{"formula": "amorphous carbon-doped silicon oxide (SiCOH) with a methyl/Si molar ratio of one third (represented by Si30C10O55H30)", "case": "one NH3 molecule", "xc": "transition-state theory on rev-vdW-DF2 on r2SCAN+rVV10 geometries", "remark": "not checked against measurements; the glass is a bond-switching model; uncertain by an order of magnitude or more; a real film may be far more permeable; in some cells what the saddle joins is unconfirmed, or a lower path may be missing, or the top is approximate, as no saddle converged", "log10 P (P in mol m⁻¹ s⁻¹ Pa⁻¹, dilute gas, 200 °C, median of 5 cells)": -19.2, "log10 P (P in mol m⁻¹ s⁻¹ Pa⁻¹, dilute gas, 400 °C, median of 5 cells)": -17.8}
{"formula": "Si42C10O64 model of amorphous silicon oxycarbide containing 9 at.% carbon and no hydrogen", "case": "one HF molecule, at the bottleneck of one simulation cell, within a ring of 9 Si and 9 O, centered 2.42 Å from the nearest atom of the unperturbed glass, shortest contact H···O 1.57 Å", "xc": "transition-state theory on r2SCAN+rVV10", "remark": "not checked against measurements; the glass is a bond-switching model; may hold only below about 10^3 Pa; for the intact gas, which may also react with the glass; uncertain by an order of magnitude or more; a real film may be far more permeable", "log10 of that cell's dilute-gas permeability in mol/(m s Pa) at 25 °C": -12.0}
{"formula": "SiO2 (amorphous)", "case": "one CO2 molecule, at the bottleneck of one simulation cell, within a ring of 9 Si and 9 O, centered 2.4 Å from the nearest atom of the unperturbed glass, shortest contact C···O 2.53 Å", "xc": "transition-state theory on r2SCAN+rVV10", "remark": "not checked against measurements; a learned potential made the glass; uncertain by an order of magnitude or more; a real film may be far more permeable", "log10 of that cell's dilute-gas permeability in mol/(m s Pa) at 200 °C": -14.4, "log10 of that cell's dilute-gas permeability in mol/(m s Pa) at 400 °C": -14.5, "log10 of that cell's dilute-gas permeability in mol/(m s Pa) at 900 °C": -14.5}
{"formula": "P-doped amorphous SiO2 (PSG) with eight Si atoms for every P atom (simulation cell Si32P4O74)", "case": "one CO2 molecule, single-cell bottleneck in a ring containing 8 silicon, 2 phosphorus and 10 oxygen atoms, center-to-nearest-atom distance 2.21 Å in the pristine glass, closest approach 2.60 Å between C and O", "xc": "transition-state theory on r2SCAN+rVV10", "remark": "not checked against measurements; the glass is a bond-switching model; uncertain by an order of magnitude or more; a real film may be far more permeable", "log10 of that cell's dilute-gas permeability in mol/(m s Pa) at 200 °C": -21.6, "log10 of that cell's dilute-gas permeability in mol/(m s Pa) at 400 °C": -19.8, "log10 of that cell's dilute-gas permeability in mol/(m s Pa) at 900 °C": -17.9}
{"formula": "organosilica glass (SiCOH) with Si:CH3 = 3:2 (model composition Si27C18O45H54)", "case": "one Ar atom, at one supercell's bottleneck, with a closest Ar–H contact of 2.74 Å and its centre 1.8 Å from the nearest atom of the empty host", "xc": "transition-state theory on r2SCAN+rVV10", "remark": "not checked against measurements; the glass is a bond-switching model; uncertain by an order of magnitude or more; a real film may be far more permeable", "log10 of that cell's dilute-gas permeability in mol/(m s Pa) at 25 °C": -15.0, "log10 of that cell's dilute-gas permeability in mol/(m s Pa) at 200 °C": -14.3, "log10 of that cell's dilute-gas permeability in mol/(m s Pa) at 400 °C": -14.0}
{"formula": "Ga2O3 (amorphous)", "case": "one He atom, at the bottleneck of one simulation cell, within a ring of 5 Ga and 5 O, centered 1.43 Å from the nearest atom of the unperturbed glass, shortest contact He···O 2.12 Å", "xc": "transition-state theory on r2SCAN+rVV10", "remark": "not checked against measurements; a learned potential made the glass; bonds of the glass change; uncertain by an order of magnitude or more; a real film may be far more permeable", "log10 of that cell's dilute-gas permeability in mol/(m s Pa) at 25 °C": -40.5, "log10 of that cell's dilute-gas permeability in mol/(m s Pa) at 200 °C": -30.5, "log10 of that cell's dilute-gas permeability in mol/(m s Pa) at 400 °C": -25.4}
{"formula": "organosilicate glass (SiCOH) with 25% of its bridges as Si-CH2-Si (Si32C16O48H32 model)", "case": "one Ar atom", "xc": "transition-state theory on rev-vdW-DF2 on r2SCAN+rVV10 geometries", "remark": "not checked against measurements; the glass is a bond-switching model; may hold only below about 10^5 Pa; uncertain by an order of magnitude or more; a real film may be far more permeable", "log10 P (P in mol m⁻¹ s⁻¹ Pa⁻¹, dilute gas, 25 °C, median of 5 cells)": -27.6}
{"formula": "amorphous Si46N32C26H28 (SiCN:H, [H] = 21 at.%)", "case": "one Xe atom", "xc": "transition-state theory on PBE0-D3(BJ) on r2SCAN+rVV10 geometries", "remark": "not checked against measurements; the glass is a bond-switching model; uncertain by an order of magnitude or more; a real film may be far more permeable; in some cells counted from a lower form of the glass, or the gas only turns or shifts at the saddle", "log10 P (P in mol m⁻¹ s⁻¹ Pa⁻¹, dilute gas, 25 °C, median of 5 cells)": -85.8, "log10 P (P in mol m⁻¹ s⁻¹ Pa⁻¹, dilute gas, 200 °C, median of 5 cells)": -59.4, "log10 P (P in mol m⁻¹ s⁻¹ Pa⁻¹, dilute gas, 400 °C, median of 5 cells)": -46.1}
{"formula": "hydrogenated a-SiC containing 42 atom % H (Si40C44H60 supercell)", "case": "one CO molecule", "xc": "transition-state theory on rev-vdW-DF2 on r2SCAN+rVV10 geometries", "remark": "not checked against measurements; the glass is a bond-switching model; for the intact gas, which may also react with the glass; uncertain by an order of magnitude or more; a real film may be far more permeable; in some cells a lower path may be missing", "log10 P (P in mol m⁻¹ s⁻¹ Pa⁻¹, dilute gas, 25 °C, median of 5 cells)": -46.7, "log10 P (P in mol m⁻¹ s⁻¹ Pa⁻¹, dilute gas, 200 °C, median of 5 cells)": -35.2, "log10 P (P in mol m⁻¹ s⁻¹ Pa⁻¹, dilute gas, 400 °C, median of 5 cells)": -29.3}
{"formula": "amorphous Ta2O5", "case": "one Ar atom", "xc": "transition-state theory on r2SCAN+rVV10", "remark": "not checked against measurements; a learned potential made the glass; uncertain by an order of magnitude or more; a real film may be far more permeable; in some cells one of the path's saddles is unconfirmed, so the barrier may be too low", "log10 P (P in mol m⁻¹ s⁻¹ Pa⁻¹, dilute gas, 25 °C, median of 5 cells)": -69.7, "log10 P (P in mol m⁻¹ s⁻¹ Pa⁻¹, dilute gas, 200 °C, median of 5 cells)": -49.2, "log10 P (P in mol m⁻¹ s⁻¹ Pa⁻¹, dilute gas, 400 °C, median of 5 cells)": -38.9}
{"formula": "Si3N4 (amorphous)", "case": "one Kr atom, at the diffusion-path bottleneck for a single cell, surrounding ring of 5 Si and 5 N, nearest atom of the undisturbed glass 1.68 Å from the centre, closest gas–glass pair Kr–Si at 2.39 Å", "xc": "transition-state theory on r2SCAN+rVV10", "remark": "not checked against measurements; a learned potential made the glass; bonds of the glass change; a lower path may be missing; uncertain by an order of magnitude or more; a real film may be far more permeable", "log10 of that cell's dilute-gas permeability in mol/(m s Pa) at 25 °C": -164.6, "log10 of that cell's dilute-gas permeability in mol/(m s Pa) at 200 °C": -109.1, "log10 of that cell's dilute-gas permeability in mol/(m s Pa) at 400 °C": -81.0, "log10 of that cell's dilute-gas permeability in mol/(m s Pa) at 900 °C": -52.6}
{"formula": "Si2N2O (amorphous)", "case": "one Ne atom, single-cell bottleneck in a ring containing 5 silicon, 4 nitrogen and 1 oxygen atoms, center-to-nearest-atom distance 1.61 Å in the pristine glass, closest approach 2.12 Å between Ne and O", "xc": "transition-state theory on r2SCAN+rVV10", "remark": "not checked against measurements; a learned potential made the glass; uncertain by an order of magnitude or more; a real film may be far more permeable", "log10 of that cell's dilute-gas permeability in mol/(m s Pa) at 25 °C": -61.1, "log10 of that cell's dilute-gas permeability in mol/(m s Pa) at 200 °C": -43.6, "log10 of that cell's dilute-gas permeability in mol/(m s Pa) at 400 °C": -34.7, "log10 of that cell's dilute-gas permeability in mol/(m s Pa) at 900 °C": -25.7}
{"formula": "amorphous Si36N22C28H54 (SiCN:H, [H] = 39 at.%)", "case": "one HF molecule", "xc": "transition-state theory on rev-vdW-DF2 on r2SCAN+rVV10 geometries", "remark": "not checked against measurements; the glass is a bond-switching model; for the intact gas, which may also react with the glass; uncertain by an order of magnitude or more; a real film may be far more permeable; in some cells a lower path may be missing, or the barrier is only a lower bound for its path, or the top is approximate, as no saddle converged, or what the saddle joins is unconfirmed", "log10 P (P in mol m⁻¹ s⁻¹ Pa⁻¹, dilute gas, 200 °C, median of 5 cells)": -13.3, "log10 P (P in mol m⁻¹ s⁻¹ Pa⁻¹, dilute gas, 400 °C, median of 5 cells)": -13.4}
{"formula": "fluorinated silicate glass (SiOF) containing 7 at.% F (Si36F8O68 cell)", "case": "one H2O molecule, in a ring of 8 Si and 8 O atoms at the bottleneck of a single cell, with a closest contact of 1.91 Å (H–F), centered 1.72 Å from the nearest atom in the unperturbed amorphous structure", "xc": "transition-state theory on r2SCAN+rVV10", "remark": "not checked against measurements; the glass is a bond-switching model; uncertain by an order of magnitude or more; a real film may be far more permeable", "log10 of that cell's dilute-gas permeability in mol/(m s Pa) at 200 °C": -17.5, "log10 of that cell's dilute-gas permeability in mol/(m s Pa) at 400 °C": -16.8, "log10 of that cell's dilute-gas permeability in mol/(m s Pa) at 900 °C": -16.0}
{"formula": "amorphous Si44O66 (SiOₓ, x = 1.5)", "case": "one H2O molecule", "xc": "transition-state theory on r2SCAN on r2SCAN+rVV10 geometries", "remark": "not checked against measurements; the glass is a bond-switching model; uncertain by an order of magnitude or more; a real film may be far more permeable", "log10 P (P in mol m⁻¹ s⁻¹ Pa⁻¹, dilute gas, 200 °C, median of 5 cells)": -21.4, "log10 P (P in mol m⁻¹ s⁻¹ Pa⁻¹, dilute gas, 400 °C, median of 5 cells)": -19.8, "log10 P (P in mol m⁻¹ s⁻¹ Pa⁻¹, dilute gas, 900 °C, median of 5 cells)": -18.0}
{"formula": "a-SiO2 (1 OH per 6 Si, Si36O75H6 supercell)", "case": "one Ne atom, at the bottleneck of one simulation cell, within a ring of 7 Si and 7 O, centered 2.15 Å from the nearest atom of the unperturbed glass, shortest contact Ne···O 2.52 Å", "xc": "transition-state theory on r2SCAN+rVV10", "remark": "not checked against measurements; the glass is a bond-switching model; uncertain by an order of magnitude or more; a real film may be far more permeable", "log10 of that cell's dilute-gas permeability in mol/(m s Pa) at 25 °C": -17.3, "log10 of that cell's dilute-gas permeability in mol/(m s Pa) at 200 °C": -16.0, "log10 of that cell's dilute-gas permeability in mol/(m s Pa) at 400 °C": -15.2}
{"formula": "Si4O5N2 (amorphous)", "case": "one CO molecule, single-cell bottleneck in a ring containing 8 silicon, 3 nitrogen and 5 oxygen atoms, center-to-nearest-atom distance 1.92 Å in the pristine glass, closest approach 2.34 Å between C and O", "xc": "transition-state theory on r2SCAN+rVV10", "remark": "not checked against measurements; a learned potential made the glass; for the intact gas, which may also react with the glass; uncertain by an order of magnitude or more; a real film may be far more permeable", "log10 of that cell's dilute-gas permeability in mol/(m s Pa) at 25 °C": -32.9, "log10 of that cell's dilute-gas permeability in mol/(m s Pa) at 200 °C": -26.5, "log10 of that cell's dilute-gas permeability in mol/(m s Pa) at 400 °C": -23.2, "log10 of that cell's dilute-gas permeability in mol/(m s Pa) at 900 °C": -19.7}
{"formula": "Si28B6P4O75 model of BPSG with three B and two P for every 14 Si", "case": "one CO2 molecule, at the bottleneck of a single glass model, ring made of 6 Si, 2 B and 8 O, centered 2.46 Å from the nearest atom of the undeformed glass, closest gas–glass pair O–O at 2.51 Å", "xc": "transition-state theory on r2SCAN+rVV10", "remark": "not checked against measurements; the glass is a bond-switching model; uncertain by an order of magnitude or more; a real film may be far more permeable", "log10 of that cell's dilute-gas permeability in mol/(m s Pa) at 200 °C": -24.5, "log10 of that cell's dilute-gas permeability in mol/(m s Pa) at 400 °C": -21.9, "log10 of that cell's dilute-gas permeability in mol/(m s Pa) at 900 °C": -19.1}
{"formula": "Nb2O5 (amorphous)", "case": "one H2 molecule, at the bottleneck of one simulation cell, within a ring of 6 Nb and 6 O, centered 2.03 Å from the nearest atom of the unperturbed glass, shortest contact H···O 2.04 Å", "xc": "transition-state theory on r2SCAN+rVV10", "remark": "not checked against measurements; a learned potential made the glass; uncertain by an order of magnitude or more; a real film may be far more permeable", "log10 of that cell's dilute-gas permeability in mol/(m s Pa) at 25 °C": -28.9, "log10 of that cell's dilute-gas permeability in mol/(m s Pa) at 200 °C": -23.2, "log10 of that cell's dilute-gas permeability in mol/(m s Pa) at 400 °C": -20.3}
{"formula": "Si28B24N54C8H10 model of amorphous SiBCN with 8 at.% hydrogen", "case": "one CH4 molecule", "xc": "transition-state theory on PBE0-D3(BJ) on r2SCAN+rVV10 geometries", "remark": "not checked against measurements; the glass is a bond-switching model; may hold only below about 10^5 Pa; for the intact gas, which may also react with the glass; uncertain by an order of magnitude or more; a real film may be far more permeable", "log10 P (P in mol m⁻¹ s⁻¹ Pa⁻¹, dilute gas, 25 °C, median of 5 cells)": -47.7}
{"formula": "Si40O40N18C10H14 model of amorphous SiOCN with 11 at.% hydrogen", "case": "one NO molecule, at one supercell's bottleneck, with a closest N–H contact of 2.02 Å and its centre 1.88 Å from the nearest atom of the empty host", "xc": "transition-state theory on r2SCAN+rVV10", "remark": "not checked against measurements; the glass is a bond-switching model; the search can miss sites where the gas takes an electron or reacts; the gas only turns or shifts at the saddle; uncertain by an order of magnitude or more; a real film may be far more permeable", "log10 of that cell's dilute-gas permeability in mol/(m s Pa) at 200 °C": -15.6, "log10 of that cell's dilute-gas permeability in mol/(m s Pa) at 400 °C": -15.4}
{"formula": "sp²-hybridized amorphous BN", "case": "one Xe atom, at the diffusion-path bottleneck for a single cell, surrounding ring of 9 B and 9 N, nearest atom of the undisturbed glass 1.52 Å from the centre, closest gas–glass pair Xe–B at 2.63 Å", "xc": "transition-state theory on r2SCAN+rVV10", "remark": "not checked against measurements; the glass is a bond-switching model; bonds of the glass change; uncertain by an order of magnitude or more; a real film may be far more permeable", "log10 of that cell's dilute-gas permeability in mol/(m s Pa) at 25 °C": -95.5, "log10 of that cell's dilute-gas permeability in mol/(m s Pa) at 200 °C": -65.5, "log10 of that cell's dilute-gas permeability in mol/(m s Pa) at 400 °C": -50.3}
{"formula": "amorphous hydrogenated silicon nitride (SiN:H) with 20 atomic percent hydrogen (simulation cell Si44N62H26)", "case": "one H2O molecule, at the bottleneck of one simulation cell, in a ring of 9 Si and 9 N, centered 1.7 Å from the nearest atom of the unperturbed glass, shortest contact H–H 1.36 Å", "xc": "transition-state theory on r2SCAN+rVV10", "remark": "not checked against measurements; the glass is a bond-switching model; for the intact gas, which may also react with the glass; uncertain by an order of magnitude or more; a real film may be far more permeable", "log10 of that cell's dilute-gas permeability in mol/(m s Pa) at 200 °C": -19.5, "log10 of that cell's dilute-gas permeability in mol/(m s Pa) at 400 °C": -18.5}
{"formula": "hydrogenated amorphous carbon (a-C:H) with 36% H (modelled as C96H54)", "case": "one NO molecule, at one cell's bottleneck, in a ring of 21 C atoms, centred 1.29 Å from the nearest atom of the undisturbed glass, closest contact O to H 2.07 Å", "xc": "transition-state theory on r2SCAN+rVV10", "remark": "not checked against measurements; the glass is a bond-switching model; the search can miss sites where the gas takes an electron or reacts; may hold only below about 10^5 Pa; uncertain by an order of magnitude or more; a real film may be far more permeable", "log10 of that cell's dilute-gas permeability in mol/(m s Pa) at 25 °C": -31.3}
{"formula": "Al2O3 (amorphous)", "case": "one H2O molecule", "xc": "transition-state theory on r2SCAN on r2SCAN+rVV10 geometries", "remark": "not checked against measurements; a learned potential made the glass; may hold only below about 10^-6 Pa; for the intact gas, which may also react with the glass; may be too low, as a cell with no path isn't counted; uncertain by an order of magnitude or more; a real film may be far more permeable; in some cells the gas reacts beyond the saddle, or a lower path may be missing", "log10 of the permeability in mol/(m s Pa) (dilute gas, 25 °C, median from one cell)": -56.0}